DFT results

With DFT-r2SCAN, we obtain for Rb3K(BF4)4 (Pm, No. 6) a calculated Eg of 9.00 eV.